Calculated properties

| Compound | Symmetry | Case | Method | Remark | Result |
|---|---|---|---|---|---|
| otherwise H-covered Si(110) | - | reaction NH3(g) → NH2* + H* (dissociative adsorption) at two top atoms that surface each other across a trough (bare Si and bare Si), 1.25 nm² cell | transition-state theory on HSE06-D3(BJ)//r2SCAN+rVV10 | r2SCAN+rVV10 missed its lab check on barriers | log10 k (s⁻¹) for barrier crossing from the adsorbed state, 400 °C 11.8; log10 k (s⁻¹) for barrier crossing from the adsorbed state, 600 °C 12.1; log10 k (s⁻¹) for barrier crossing from the adsorbed state, 800 °C 12.3; log10 k (s⁻¹) for barrier crossing from the adsorbed state, 1000 °C 12.4 |
| MoSi₂ | I4/mmm, #139 | cleavage fracture on (001) planes, C11b structure, cut between atomic planes 1.33 Å apart, with Si outermost on both sides | r²SCAN | - | rigid decohesion energy at an opening of 1.4 Å 3.870 J m⁻²; rigid decohesion energy at an opening of 1.9 Å 4.498 J m⁻²; rigid decohesion energy at an opening of 2.6 Å 4.827 J m⁻²; rigid decohesion energy at an opening of 3.6 Å 4.977 J m⁻²; unrelaxed W_sep at large separation 5.027 J m⁻² |
| SiO₂(101) (α-cristobalite, 4.9 single silanols/nm²) | - | band of the O-H stretch of weakly hydrogen-bonded OH bonded to Si (2 modes per cell) at the reacting site after the step O-H* + Si(nPr)(OMe)3 → O-Si(nPr)(OMe)2* + MeOH, 1.6 nm² cell | GGA-PBEsol | the product may have lower forms | average interatomic distance in the bonds that stretch 0.981 Å |
| an isolated pair of neutral Na and Rb atoms | - | lowest electronic state found, classical scattering by the repulsive part of the potential, by centre-of-mass energy | scalar-relativistic PBE0 | not checked against measurements | diffusion cross-section Q⁽¹⁾ at E = 100 eV 3.43 Å²; diffusion cross-section Q⁽¹⁾ at E = 300 eV 1.88 Å²; diffusion cross-section Q⁽¹⁾ at E = 1000 eV 0.923 Å²; diffusion cross-section Q⁽¹⁾ at E = 3000 eV 0.416 Å² |
| Ru(101̄5) with adsorbed BNB | - | - | RPBE//rev-vdW-DF2 | the same calculation in rev-vdW-DF2 missed its lab check | formation energy taking BH₃(g), NH₃(g) and H₂(g) as reference states -2.99 eV |
| gas-phase dissociative electron attachment e⁻ + Ni(CNMe) → Ni + CNMe⁻ (as loosely held pieces) | - | CNMe: methyl isocyanide | CCSD(T)//ωB97X-D3(BJ) | not checked against measurements; some of this molecule's thresholds have a large triples correction | minimum energy thermochemically required for the reaction at 0 K 2.16 eV |
| amorphous InGaZnO₄ | - | O atom (bonded to 3 In and 1 Ga; 3.86 Å from the defect) at an O vacancy (charge +2; the missing O was bonded to 1 In and 3 Zn; nearest metals Zn at 2.0 Å, In at 2.2 Å, Zn at 2.4 Å, Zn at 2.7 Å and Zn at 3.3 Å) | HSE06 on r2SCAN geometries | such values missed their lab check; a learned potential made the glass; includes a lasting rearrangement of the glass | C_Q (e²qQ/h) of ¹⁷O 2.01 MHz |
| N_O in amorphous In-Ga-Zn-O (In:Ga:Zn = 1:4:1) | - | at an O site originally bonded to Ga at 1.91 Å, Zn at 1.92 Å, In at 2.44 Å | HSE | a learned potential made the glass; not checked against measurements, and a related check on crystals missed; a single hole may be bound too weakly; one site in one model | effective correlation energy U -0.06 eV |
| Mo(110) (clean surface) | - | reaction MoOF4 → MoOF3* + F* at a full inhibitor layer of bis(dimethylamino)dimethylsilane (bound by SiMe2(NMe2)2 → SiC6H17N2* + ½ H2; 2.0 per nm²), 1.54 nm² cell, gas at 10 Pa | transition-state theory on rev-vdW-DF2//r2SCAN+rVV10 | not checked against measurements; its electronic state is in doubt; the inhibitors move aside, over an unknown barrier; with estimated vibrations | Arrhenius activation energy Ea with the adsorbed state as initial state, T = 400 °C 0.32 eV; log10 of the first-order rate constant for reaction of the adsorbed species, in s⁻¹, at 400 °C 10.9; log10 kr (reverse reaction, kr in s⁻¹) at 400 °C 9.5; log10 of the forward turnover frequency in s⁻¹ at 400 °C, neglecting the reverse reaction 4.2 |
| Ta₂C | P3̄m1, #164 | interstitial hydrogen diffusion, no tunneling, in the slowest direction, along [001] | RPBE + harmonic transition-state theory on rescaled r2SCAN geometries and vibrations | not checked against measurements | log10 of the diffusion coefficient in m²/s at 100 °C -42.4; log10 of the diffusion coefficient in m²/s at 400 °C -25.8; log10 of the diffusion coefficient in m²/s at 800 °C -18.2; Arrhenius activation energy Ea of diffusion at 400 °C 2.75 eV; base-10 logarithm of the Arrhenius prefactor for diffusion in m²/s at 400 °C -5.2 |
| an isolated pair of neutral Br and Zr atoms | - | lowest electronic state found, classical scattering by the repulsive part of the potential, by centre-of-mass energy | scalar-relativistic CCSD(T) | not checked against measurements; less sure, as one determinant describes the pair poorly | diffusion cross-section Q⁽¹⁾ at E = 100 eV 4.87 Å²; diffusion cross-section Q⁽¹⁾ at E = 300 eV 2.96 Å²; diffusion cross-section Q⁽¹⁾ at E = 1000 eV 1.54 Å²; diffusion cross-section Q⁽¹⁾ at E = 3000 eV 0.816 Å² |
| H₂ on the Si/Ti-terminated C54 TiSi₂(131) surface (a < b < c setting) | - | - | rev-vdW-DF2 | - | zero-point energy change on adsorption (ΔZPE) 0.1 eV; sum of net atomic Bader charges over the adsorbate -0.05 e; work function change upon adsorption at one adsorbate per 1.11 nm² -0.10 eV; highest unscaled harmonic adsorbate frequency ω_max 3731 1/cm |
| gas-phase dissociative ionization e⁻ + PMe2(NHMe) → PMe2 + NHMe⁺ (rearranged) + 2 e⁻ | - | - | ωB97M-V//ωB97X-D3(BJ) | not checked against measurements | minimum energy thermochemically required for the reaction at 0 K 9.19 eV |
| the reaction Co(CH3NC(CH3)NCH2)* → Co* + CH3NC(CH3)NCH2* on Co(0001) | - | - | rev-vdW-DF2 | this method missed its lab check | activation energy from the adsorbed reactant 0.54 eV |
| diffusion of the Si vacancy along the coincidence interface of C54 TiSi2(001) with Si-terminated 3C-SiC(111) | - | matched at 3:7 surface cells, rotated by 10.7°, SiC strained by 1.6% and 1%, with a the shortest axis and c the longest | RPBE | the same calculation in r2SCAN missed its lab check; an idealized interface; may depend on the cell's width | ΔE_seg (reference: same defect in bulk TiSi₂, negative = segregation favored) -1.76 eV |
| fluorinated monoclinic ZrO2(-111), with 18.0 F per nm² | - | etch step *ZrF4 + HF(g) → *ZrF4-F + H (on 1 O) (HF splitting its H-F bond), at a site with one Zr that starts bonded to O at 1.97, O at 1.99, O at 2.24, F at 2.02, F at 2.07, F at 2.16 and F at 2.36 Å, 1.33 nm² cell | r2SCAN+rVV10 | the surface is metastable, as it has a lower form; charges from the smooth valence density | partial charge (Bader) on the reacting zirconium at the transition state 2.80 e; partial charge (Bader) on the reacting oxygen at the transition state -1.36 e; partial charge (Bader) on the reacting fluorine at the transition state -0.69 e; partial charge (Bader) on the reacting hydrogen at the transition state 0.70 e |
| an isolated pair of neutral Cl and Sb atoms | - | lowest electronic state found, the interaction energy over the bare nuclei's repulsion | scalar-relativistic r2SCAN | not checked against measurements | screening function at r = 0.25 Å 0.182; screening function at r = 0.3 Å 0.146; screening function at r = 0.35 Å 0.116; screening function at r = 0.4 Å 0.0927; screening function at r = 0.45 Å 0.0757; screening function at r = 0.5 Å 0.0629 |
| amorphous In-Ga-Zn-O (In:Ga:Zn = 10:1:1) | - | In atom (bonded to 4 O at 1.98 to 2.09 Å), defect-free, quenched sample 3 | r²SCAN | such values missed their lab check, which had only other elements; a learned potential made the glass | ¹¹⁵In C_Q -276 MHz; EFG asymmetry parameter η 0.67 |
| a-Si₃N₄ with 4.3 NH₂/nm² and 4.3 NH/nm² | - | tricarbonyl(trimethylenemethane)ruthenium adsorbed on a full inhibitor layer of butylamine (bound by BuNH2 → C4H11N*; 1.7 per nm²), less one molecule per cell,, 1.16 nm² cell | transition-state theory on r2SCAN+rVV10 | not checked against measurements; one patch of a glass that a learned potential made; the slab has a lower form; with estimated vibrations | Arrhenius activation energy Ea,des for desorption of the intact molecule, T = 250 °C 0.62 eV; log10 of the frequency factor for molecular desorption in s⁻¹ at 250 °C 17.6; log10 k_des (k_des in s⁻¹) for desorption of the intact molecule at 150 °C 10.1; log10 k_des (k_des in s⁻¹) for desorption of the intact molecule at 250 °C 11.6; log10 k_des (k_des in s⁻¹) for desorption of the intact molecule at 350 °C 12.5 |
| LaRhIn₂ | Cmcm, #63 | r2SCAN structure, axes a < c < b | r2SCAN + SOC + Boltzmann transport with a constant mean free path | not checked against measurements | transverse orbital magnetoresistance ratio averaged over three axes for field times mean free path of 100 T nm 2.1 %; transverse orbital magnetoresistance ratio averaged over three axes for field times mean free path of 1000 T nm 46 %; longitudinal orbital MR (three-axis average, field × mean free path = 100 T nm) 0.68 %; longitudinal orbital MR (three-axis average, field × mean free path = 1000 T nm) 18 % |
| neutral loss of NH₂ on electron ionization of gaseous GaCl(NH₂)₂ (products: GaCl(NH₂)⁺ + NH₂ + 2 e⁻) | - | - | B2GP-PLYP-D3(BJ)//ωB97X-D3(BJ) | not checked against measurements | minimum energy thermochemically required for the reaction at 0 K 11.18 eV |
| otherwise clean Si(001)-2×1 with one P atom in the nearest like top site not bonded to the site | - | reaction SiH2Cl* → SiHCl* + H* (decomposition of an adsorbed fragment; the group's H moves to a surface Si atom that is three or more bonds from its site, and its Si atom bonds to a surface Si atom that is two bonds from its site) at the two atoms of one dimer (Si-SiH2Cl and Si-Cl), 2.36 nm² cell | r2SCAN+rVV10 | this method missed its lab check on barriers; a bare dimer is flat rather than buckled in some state; a lower path may exist; its electronic state is in doubt | ΔE‡ 0.88 eV; ΔE‡_rev 1.60 eV |
| a-InGaO (In:Ga = 1:5) | - | O atom (neighbours Ga at 1.87 Å (which has 4 O), Ga at 2.01 Å (5 O), Ga at 2.09 Å (5 O), In at 2.34 Å (6 O); 2.43 Å from the defect) at interstitial H (charge -1; as H on metal; nearest metals Ga at 1.7 Å, In at 2.3 Å, Ga at 2.5 Å, In at 2.8 Å and In at 3.1 Å) | r2SCAN ΔSCF | not checked against measurements; a learned potential made the glass; usually not the lowest form at this charge; without the cell's charged background, about 0.2 eV higher per unit of positive charge | ΔBE(O 1s) relative to the O mean in the defect-free film -0.40 eV |
| MoO₂Cl₂ on the bare palladium (111) surface | - | coverage 0.95 per nm², intact | r2SCAN+rVV10 | at best metastable, as a reacted form is lower in r2SCAN+rVV10 | deformation energy of the surface 0.10 eV; adsorbate contribution to the deformation energy 2.01 eV; adsorbate-surface interaction energy E_int at the adsorbed geometry -3.85 eV; nonlocal dispersion component of E_ads -0.64 eV; ΔE_ZPE on adsorption -0.01 eV; highest harmonic ν̃ of the adsorbate 973 1/cm |